Calculated properties

hydroxylated α-cristobalite SiO2(101) (4.9 OH/nm², single silanols), etch step (*O)3SiF + HCl(g) + H2O(g) → (*O)2SiClF + *OH + H2O(g) (HCl breaking the Si-O back bond, with H2O as the proton's relay), periodic slab with a lateral area of 1.63 nm²
functional: HSE06-D3(BJ)//r2SCAN+rVV10
remark: not checked against measurements; a proton is already shared or passed in the adsorbed state
co-adsorption energy of both molecules before reaction (negative if bound): -1.34 eV

O-vacancy defect in a-In-Hf-Zn-O of metal composition In:Hf:Zn = 3:1:2 (atomic), avg. over sites
functional: HSE06 (relaxed in HSE06) + transition-state theory with r2SCAN prefactors
remark: a learned potential made the glass; not checked against measurements; leaves out hops that are too fast for the theory, which lowers the mean
log10 of the lowest-barrier hop's rate per second (charge +2, the vacancy moves, at 250 °C): 7.4
log10 of the lowest-barrier hop's rate per second (charge +2, the vacancy moves, at 400 °C): 8.6

amorphous In-Ga-Zn oxide (In:Ga:Zn = 5:1:3), O atom (bonded to 3 In and 1 Zn; to 2 In and 2 Zn without the defect; 2.19 Å from the defect) at an O vacancy (charge +2; the missing O was bonded to 2 In and 2 Zn; nearest metals In at 2.1 Å, Zn at 2.2 Å, In at 2.6 Å, Zn at 2.8 Å and In at 3.4 Å)
functional: LAK on r2SCAN geometries
remark: such values missed their lab check; a learned potential made the glass
quadrupole coupling C_Q of ¹⁷O: 2.17 MHz

β-Si3N4 (10-10) surface without adsorbates, surface Si atom (bonded to 3 N, and to O of the adsorbate; 0.4 Å above the adsorbate-free surface's top heavy atom; one of 2 alike) beside intact adsorbed O3, at a coverage of 0.76/nm²
functional: r2SCAN+rVV10
remark: a bond of the surface opens
shortest bond length Si-N: 1.70 Å
longest bond length Si-N: 1.73 Å
bond length Si-O (to the adsorbate): 1.69 Å

cubic germanium [Fd-3m], oxygen interstitial at a coherent twin boundary (CTB) lying on (111), net charge 0, measured from its minimum-energy position in the bulk
functional: PBEsol on rescaled r2SCAN geometries (VASP)
remark: not checked against measurements
site energy (0.0 Å from the fault's middle, beside 2 Ge): -0.093 eV

Al(CH3)2 adsorbate on Al/Ni-terminated NiAl(110) with a preadsorbed dmap density of 2.4 nm⁻², 1.64 nm² cell, dmap: 1-dimethylamino-2-propoxide
functional: optB88-vdW//rev-vdW-DF2
remark: the same calculation in rev-vdW-DF2 missed its lab check on clean surfaces; the layer rearranges into a higher form than its reference, and a lower one may exist; the layer has a lower arrangement that the search missed; the clean surface's cell may differ in width
change in adsorption energy from the clean surface (positive if weaker): 0.08 eV

orthorhombic zirconium disilicide [Cmcm], vacancy-mediated migration of zinc, on Si's site, paired with a Si vacancy, axes c < a < b
functional: PBEsol on r2SCAN geometries
remark: not checked against measurements
solute-vacancy binding energy (positive if they attract): -0.12 eV

gas-phase protolysis Ir(acac)(cod) + (CH3)2NNH2 → Ir(CH3N(CH3)NH)(cod) + Hacac, Hacac: acetylacetone (enol), acac: acetylacetonate, cod: 1,5-cyclooctadiene
functional: ωB97X-D3(BJ)
reaction entropy at 298 K and 1 bar: 12.5 J/(mol K)
zero-point contribution to the reaction enthalpy: -3.7 kJ/mol

amorphous In-Ga-Zn-O (In:Ga:Zn = 1:4:1), O atom (bonded to 2 In and 1 Ga; to 2 In, 1 Ga and 1 Zn without the defect; 3.21 Å from the defect) at an O vacancy (charge +2; the missing O was bonded to 2 Ga and 1 Zn; nearest metals Ga at 2.2 Å, Zn at 2.5 Å, Ga at 2.9 Å, Ga at 3.0 Å and Ga at 3.2 Å)
functional: DFT (r2SCAN)
remark: not checked against measurements; a learned potential made the glass; includes a lasting rearrangement of the glass; without the cell's charged background, about 0.2 eV higher per unit of positive charge; with the core hole its sign may differ
initial-state O 1s binding-energy shift (relative to its element's mean in the defect-free film): -0.49 eV
initial-state O 1s binding-energy shift (relative to the same atom without the defect): -0.60 eV

O vacancy near the interface of a-Al2O3 on ML WSe2, 3-coordinated site (all Al) in amorphous Al2O3, 2.1 Å away from interface 1
functional: HSE06+D3(BJ)
remark: one site in one model; one charge is only metastable; not converged with the cell's size; a lower structure may be missing; this method missed its lab check
transition level above valence band of monolayer WSe2 (+2/+1): 2.10 eV
transition level below conduction band of monolayer WSe2 (+2/+1): -0.35 eV
transition level above valence band of amorphous Al2O3 (+2/+1): 4.48 eV
transition level below conduction band of amorphous Al2O3 (+2/+1): 0.96 eV

orthorhombic dinickel silicide [Pnma], interstitial chromium (Cr_i) diffusion, lattice constants ordered as b < a < c
functional: optB86b-vdW on r2SCAN geometries
remark: not checked against measurements
migration barrier (along [010]): 1.08 eV
migration barrier (in all three dimensions): 1.22 eV
solution energy at the highest saddle (against bulk Cr): 4.77 eV

the Ti adatom on Si/Ti-terminated C54 TiSi2(100), ideal cut, with a the shortest axis and c the longest
functional: DFT-PBEsol
remark: the same calculation in r2SCAN missed its lab check on pure metals' adatoms; a lower path may exist; may depend on the cell's size; may not be converged with the cell's size; uses lower magnetic states in which it wasn't relaxed; this ideal face wouldn't be stable in equilibrium; the path runs obliquely to this direction
migration barrier (along [0-11]): 2.03 eV
activation energy of diffusion, formation plus migration (along [0-11], stoichiometric crystal at 300 °C): 2.19 eV
migration barrier counted from the lowest metastable state on its path (along [0-11]): 1.00 eV

bare Cu(100), Cl atom (bonded to 4 Cu of the surface) of reacted SiCl4 (split into Cl3Si (on Cu) and Cl (on Cu)), coverage 0.99 per nm²
functional: r2SCAN on r2SCAN+rVV10 geometries
remark: other products may be lower
Bader charge of Cl (ground state): -0.56 e
Bader charge of Cl (with the core hole, counting its charge): -0.04 e
adsorbate's gain of Bader electrons with the core hole (which overstates the charge transfer): 0.55

MoOCl3(ads) → MoCl3(ads) + O(ads) on Mo(110) at a C2H5 precoverage of 3.6 nm⁻², simulation cell of 1.12 nm² in the surface plane
functional: harmonic transition-state theory on optB88-vdW//rev-vdW-DF2
remark: the same calculation in rev-vdW-DF2 missed its lab check on clean surfaces' barriers; it may split as it lands; the layer rearranges into a higher form than its reference, and a lower one may exist; only an estimate, as no saddle converged; may be too fast, as any rise to the separated fragments isn't counted
log10 of the forward rate constant in s⁻¹ (200 °C): 9.1
log10 of the forward rate constant in s⁻¹ (300 °C): 9.7
log10 of the forward rate constant in s⁻¹ (400 °C): 10.1

zinc-blende boron nitride, carbon atom occupying a boron lattice site neighboring an interstitial hydrogen atom, charge -2, atom: N with 1 C at 1.47 Å and 3 B at 1.51 to 1.62 Å, 1.5 Å from the defect
functional: DFT (r2SCAN)
Bader charge of N (ground state): -1.93 e
change in the Bader charge of N (from the perfect crystal): 0.26 e

otherwise clean AlN(10-10), reaction N2H4(g) + H* → N2H3* + H2(g) (exchange with a surface group; the molecule's H atom bonds to the surface group's H atom, and the rest of the molecule stays on the surface) at a surface Al atom, periodic cell with a 1.23 nm² cross section
functional: r2SCAN+rVV10
remark: not checked against measurements; a higher saddle may lie on the way; the barrier may be largely the molecule's release from another site; the saddle covers only a later part of the step; the saddle may be that of another motion
activation barrier (from the adsorbed state): 1.63 eV
transition-state energy (relative to the separated reactants): -1.21 eV
overall barrier (largest rise from any state to a later one, desorption included): 1.88 eV

solid Fe(C12H12) (C12H12 has SMILES c1c[cH-]c(CCc2ccc[cH-]2)c1), molecular solid, Pbca (No. 61), 8 formula units per unit cell
functional: rev-vdW-DF2
remark: this method missed its lab check on differences between like compounds; this functional's sublimation energies depend on the pseudopotentials
static sublimation energy (no vibrations): 92.5 kJ/mol
sublimation enthalpy at 298 K (estimated as the static energy minus 2RT): 87.6 kJ/mol
energy to separate the crystal into unrelaxed molecules: 93.9 kJ/mol
energy change of a free molecule on relaxing from its shape in the crystal: -1.4 kJ/mol

[WO2F(OH)3]³⁻ anion in water, distorted octahedral geometry, doublet spin state
functional: ωB97M-V/SMD//B3LYP-D4 with no outer waters
HOMO energy: -5.466 eV
LUMO energy (may be a diffuse state): 1.108 eV
continuum solvation energy: -1963.9 kJ/mol
dipole moment (about the center of mass): 5.46 D

the reactant complex of the gas-phase ligand exchange ReCl5 + BH3 → ReHCl4 + BH2Cl, triplet
functional: ωB97X-D3(BJ)
entropy at 298 K and 1 bar relative to the separated reactants: -115.1 J/(mol K)
total Hirshfeld charge on the first reactant's atoms: 0.31 e
net spin population on the first reactant's atoms: 1.98

anatase TiO2 co-doped with 1 In and 1 Ta on Ti sites per 16 formula units, lowest-energy configuration found, zero stress, space group Pm, axes of the ideal anatase cell with a ≤ b
functional: PBEsol on r2SCAN+rVV10 geometries
remark: not checked against measurements
mean Born effective charge of Ta along a: 7.16 e
mean Born effective charge of Ta along b: 5.94 e
mean Born effective charge of Ta along c: 6.75 e
mean Born effective charge of O along a: -3.17 e
mean Born effective charge of O along b: -3.14 e
mean Born effective charge of O along c: -2.76 e

4H-carborundum [P6_3mc], calcium atom occupying a carbon lattice site, 4H stacking, hexagonal C position, Q = +2, Ca relaxed off-centre, free-carrier scattering not included, orientation-averaged
functional: HSE06 (partly with r2SCAN force constants) + T-matrix and Boltzmann transport
remark: the same calculation in r2SCAN missed its lab check on dopants that give free carriers; the defect's scattering is probably a little low; may not be converged in the phonon mesh; rough, as it's largely extrapolated to long waves; rough, as its electronic state depends on the k-points
lattice thermal conductivity at 300 K (1e21 defects/cm³): 54.1 W/(m K)

amorphous In-Ga-Zn-O (In:Ga:Zn = 1:3:2), O atom (bonded to 1 In and 3 Zn; 2.70 Å from the defect) at an O vacancy with one H 3.6 Å away (charge -1; as H on metal; the missing O was bonded to 1 Ga and 3 Zn; the metals nearest to the vacant site are Zn at 1.2 Å, Ga at 1.6 Å, Zn at 2.4 Å, Ga at 3.0 Å and Ga at 3.5 Å)
functional: HSE06 on r2SCAN geometries
remark: such values missed their lab check; a learned potential made the glass; metals trap two of the electrons, and in HSE06 such forms are almost never as stable as charge +1
quadrupole coupling C_Q of ¹⁷O: -1.94 MHz

Mn adatom on Re(0001)
functional: transition-state theory on PBEsol with r2SCAN+rVV10's prefactor
remark: the same calculation in r2SCAN+rVV10 missed its lab check on barriers; only a scale, as the barrier is under 3 kT
rate per path of hopping in the easiest direction (100 °C): 1e+11 s⁻¹
rate per path of hopping in the easiest direction (250 °C): 2.3e+11 s⁻¹
rate per path of hopping in the easiest direction (400 °C): 3.6e+11 s⁻¹

amorphous In-Ga oxide (In:Ga = 1:5), In atom (neighbours O at 2.08, 2.10, 2.18 and 2.20 Å; H at 1.76 Å; nearest metal Ga at 2.98 Å; 1.76 Å from the defect) at interstitial H (charge -1; as H on metal; nearest metals In at 1.8 Å, Ga at 2.5 Å, Ga at 2.7 Å, Ga at 2.9 Å and Ga at 3.0 Å)
functional: DFT (r2SCAN)
remark: not checked against measurements; a learned potential made the glass; usually not the lowest form at this charge; without the cell's charged background, about 0.2 eV higher per unit of positive charge; with the core hole its sign may differ
initial-state In 1s binding-energy shift (relative to its element's mean in the defect-free film): -0.48 eV
initial-state In 1s binding-energy shift (relative to the same atom without the defect): -0.80 eV